DFT results

DFT (r2SCAN) predicts that CdAg2I4 (space group #121) has a lowest optical phonon at the zone centre (negative if imaginary) of 29.83 cm⁻¹.